1. CH3CH2OH* dissociation to CH3CHOH* and H* on the Ru(0001) surface at a Cp precoverage of 1.9 nm⁻², cell cross-section 1.59 nm^2: optB88-vdW//rev-vdW-DF2 (remark: the same calculation in rev-vdW-DF2 missed its lab check on clean surfaces' barriers) activation barrier from the adsorbed reactant 0.83 eV, reverse activation barrier from the separately adsorbed products 0.86 eV
2. dissociation of adsorbed CHCHO into adsorbed CHCO and H on Ir(100): RPBE//rev-vdW-DF2 (remark: the saddle has no imaginary mode on a rigid slab; the saddle is mainly another motion than the bond's breaking) activation barrier from the adsorbed reactant 0.50 eV
3. breakup of surface-bound Al(CH3)3 into adsorbed Al(CH3)2 and CH3 fragments on the (321) face of molybdenum already carrying 3.6 N(CH3)2 per square nanometer, cell cross-section 1.11 nm^2: rev-vdW-DF2 (remark: this method missed its lab check on clean surfaces' barriers; the layer rearranges into a higher form than its reference, and a lower one may exist; an adsorbed state may be short-lived; it may split as it lands) activation barrier from the adsorbed reactant 0.05 eV